DFT results

| Formula | System | Method | Remark | Result |
|---|---|---|---|---|
| dissociative loss of I from Al(CH3CH(CH2)CH3)3I* to Al(CH3CH(CH2)CH3)3* + I* on Al/Cu-terminated η2-CuAl(001), with b < c < a | - | r2SCAN+rVV10//rev-vdW-DF2 | this method puts whole depositions too far uphill; a pose with a barely broken bond is lower | energy change of the surface reaction, each species adsorbed on its own -0.33 eV |
| Ge(001)-(2×1):H surface, apart from the reacting sites | reaction B(C2H5)2* → BH(C2H5)* + C2H4(g) (β-hydride elimination; the group's β H atom goes to the B atom that bore the alkyl) at the two atoms of one dimer (Ge-B(C2H5)2 and Ge-H), surface supercell of 2.56 nm² | RPBE//r2SCAN+rVV10 | not checked against measurements | reaction energy with products at infinite separation 1.17 eV |
| non-crystalline SiC hydrogenated to 42 at.% H (cell formula Si40C44H60) | reaction Si-Si + HBr → Si-Br + H-Si of one molecule with one Si-Si bond, at one 2.39 Å bond picked for a low transition state, for a low product and as typical, with the attacked Si bonded to 2 C and 2 Si, and the leaving Si to 1 H, 2 C and 1 Si at angles of 98°, 116° and 116° to the bond | r2SCAN on r2SCAN+rVV10 geometries | the same calculation in r2SCAN+rVV10 missed its lab check on reaction energies; the glass is a bond-switching model | ΔE_r with respect to the isolated gas molecule and the empty glass host (exothermic if < 0) -0.08 eV |
| Cl-terminated Si(100)-(2×1), one Cl per dimer atom | etch step (*Si)2(*SiCl)SiCl + Cl(g) → (*Si)2SiCl2 + *SiCl• (Cl• breaking the Si-Si dimer bond; biaxially strained by +2%), cell area 1.23 nm² | HSE06-D3(BJ)//r2SCAN+rVV10 | not checked against measurements; the product isn't quite the equation's; without the halogen atom's spin-orbit coupling | minimum ΔE_rxn over the sites sampled (separated reactants → product) -1.81 eV |
| surface reaction cyclo[CH(CH3)CH2CH2CH2CH2]* → cyclo[C(CH3)CH2CH2CH2CH2]* + H* over the Si-terminated (210) facet of HfSi (axes b < c < a) | - | RPBE//rev-vdW-DF2 | not checked against measurements | energy change of the surface reaction, each species adsorbed on its own 0.93 eV |
| a-In2O3 | reaction In-O + NH3 → In-NH2 + H-O of one molecule with one In-O bond, at one representative 2.16 Å In–O bond, attacked In coordinated by 6 O, leaving O by 4 In at 100°, 110° and 127° to that bond | PBE0-D3(BJ) on r2SCAN+rVV10 geometries | the same calculation in r2SCAN+rVV10 missed its lab check on reaction energies; a learned potential made the glass; other bonds change too; the search is unsure in glasses with a metal | ΔE_r with respect to the isolated gas molecule and the empty glass host (exothermic if < 0) 1.52 eV |
| AlF2I* → AlF2* + I* on the Al-terminated NiAl(100) surface | - | r2SCAN+rVV10//rev-vdW-DF2 | this method puts whole depositions too far uphill | energy change of the surface reaction, each species adsorbed on its own -0.12 eV |
| CH2C(O)CHC* → CH2CCHC* + O* on the Al-terminated Ni2Al3(10-11) surface | - | rev-vdW-DF2 | not checked against measurements | energy change of the surface reaction, each species adsorbed on its own -0.57 eV |